{"compound": "a-In–Ga–Zn–O with cation ratio In:Ga:Zn = 4:1:1", "system": "In atom (bonded to 5 O at 2.10 to 2.34 Å), defect-free, quenched sample 5", "method": "LAK on r2SCAN geometries", "remark": "such values missed their lab check, which had only other elements; a learned potential made the glass", "¹¹⁵In nuclear quadrupole coupling constant (C_Q) [MHz]": 190}
{"compound": "non-crystalline In-Ga oxide of metal composition In:Ga = 3:1", "system": "In atom (bonded to 6 O; 3.06 Å from the defect) at interstitial H (charge -1; as H on metal; nearest metals In at 1.9 Å, In at 1.9 Å, In at 2.4 Å, In at 3.1 Å and In at 3.2 Å)", "method": "LAK on r2SCAN geometries", "remark": "such values missed their lab check, which had only other elements; a learned potential made the glass; usually not the lowest form at this charge", "¹¹⁵In nuclear quadrupole coupling constant (C_Q) [MHz]": 243}